DFT results

Ta5TiN6 [Imm2] by LAK -> D(E) averaged from about 0.4 eV below to about 0.4 eV above EF 0.128 states/eV per atom
LiAlSe2 [P-3m1] by PET-OMAD-S (machine-learned potential) -> enthalpy of formation -1.05 eV per atom